DFT results

compound	case	method	remark	result
β-Si3N4(0001) with 6.0 Cl and 6.0 NH per nm²	etch step (*N)SiCl3 + Cl2(g) → *NCl + SiCl4(g) (Cl2 breaking the last Si-N back bond; once the site has reacted with 2 HCl), 1.50 nm² cell	rev-vdW-DF2//r2SCAN+rVV10	r2SCAN+rVV10 missed its lab check on barriers; a lower path may exist; includes the strain of a crowded layer	intrinsic activation barrier (referenced to the adsorbed reactants) 1.78 eV; E(TS) − E(separated reactants) 1.55 eV; reverse barrier from the adsorbed products 2.64 eV; largest forward energy span between any two states of the reaction profile, including desorption 1.78 eV
α-cristobalite SiO₂(101) at 4.9 NH₂/nm²	etch step (*O)3Si(NH2) + HF(g) + HF(g) → (*O)2SiF(NH2) + *OH + HF(g) (HF breaking the Si-O back bond, with a second HF as the proton's relay), 1.63 nm² cell	r2SCAN+rVV10	this method missed its lab check on barriers; a higher saddle may lie on the way; the surface is metastable, as it has a lower form	intrinsic activation barrier (referenced to the adsorbed reactants) 1.49 eV; E(TS) − E(separated reactants) -0.04 eV; reverse barrier from the adsorbed products 0.27 eV
clean Ge(111)-2×2 with adatoms	reaction PCl3(g) → PCl2* + Cl* (dissociative adsorption; PCl2 goes to the Ge adatom and Cl to the Ge rest atom) at an adatom and the nearest rest atom (bare Ge and bare Ge), 1.66 nm² cell	rev-vdW-DF2//r2SCAN+rVV10	r2SCAN+rVV10 missed its lab check on barriers; a barrierless path may exist	transition-state energy relative to the adsorbed state 0.71 eV; apparent activation energy (TS relative to the separated reactants) 0.14 eV; ΔE‡_rev 1.46 eV; max(Ej − Ei) over all states i and later states j of the reaction path 0.71 eV
Si(111) surface with each topmost Si atom bonded to one H atom	etch step (*Si)3SiBr + HCl(g) → (*Si)2SiBrCl + *SiH (HCl breaking the Si-Si back bond), 1.15 nm² cell	rev-vdW-DF2//r2SCAN+rVV10	r2SCAN+rVV10 missed its lab check on barriers; a higher saddle may lie on the way; a lower path may exist; other bonds change too	intrinsic activation barrier (referenced to the adsorbed reactants) 1.95 eV; E(TS) − E(separated reactants) 1.76 eV; Ea,rev (from an intermediate) 1.64 eV